Calculated properties

Within transition-state theory on r2SCAN+rVV10, pentakis(dimethylamido)tantalum adsorbed on a full inhibitor layer of butanethiol (bound by BuSH → C4H9S* + ½ H2; 5.7 per nm²) on Ru(0001) (clean surface) (at a gas pressure of 10 Pa, in a 1.57 nm² simulation cell) (remark: not checked against measurements; with estimated vibrations) is found to have a log10 of the equilibrium site occupancy (fraction of sites) by the intact molecule at 250 °C, neglecting reactions of -10.0.
Within transition-state theory on r2SCAN+rVV10, RuO4 adsorbed on a full inhibitor layer of hexafluoroacetylacetone (enol) (bound by Hhfac + NH2* → C5HO2F6* + NH3; 1.7 per nm²) on a-Si₃N₄ slab terminated by NH₂ (4.3 nm⁻²) and NH (4.3 nm⁻²) (at a gas pressure of 10 Pa, in a 1.16 nm² simulation cell) (remark: not checked against measurements; one patch of a glass that a learned potential made; the slab has a lower form; with estimated vibrations) is found to have a log10 of the equilibrium site occupancy (fraction of sites) by the intact molecule at 250 °C, neglecting reactions of -7.5.
H2O adsorbed on a full inhibitor layer of acetic acid (bound by AcOH + OH* → C2H3O2* + H2O; 5.4 per nm²) on a-Al₂O₃ slab with 7.2 surface OH per nm² (at a gas pressure of 10 Pa, in a 1.11 nm² simulation cell) was studied in transition-state theory on r2SCAN+rVV10 (remark: this method missed its lab check on layers' densities and losses; one patch of a glass that a learned potential made; the slab has a lower form), where its log10 of the equilibrium site occupancy (fraction of sites) by the intact molecule at 250 °C, neglecting reactions equals -3.3.
Within transition-state theory on HSE06-D3(BJ)//r2SCAN+rVV10, trichloro(cyclopentadienyl)hafnium adsorbed on a full inhibitor layer of acetic acid (bound by AcOH + OH* → C2H3O2* + H2O; 3.4 per nm²), less one molecule per cell, on amorphous SiO2 with 4.1 OH per nm² (1.45 nm² cell, gas at 10 Pa) (remark: not checked against measurements; one patch of a glass that a learned potential made; the slab has a lower form; with estimated vibrations) is found to have a log10 of the equilibrium site occupancy (fraction of sites) by the intact molecule at 250 °C, neglecting reactions of -4.9.